{"compound": "(010)-oriented orthorhombic Ba5Ca surface", "space_group": "Amm2", "system": "4.3 Å film", "method": "r2SCAN", "remark": "doubtful: the cells may differ in a second way, such as a distortion that only some of them made, so their differences needn't come from the stated change", "density of states within about 0.2 eV of the Fermi energy [states/eV per atom]": 2.309}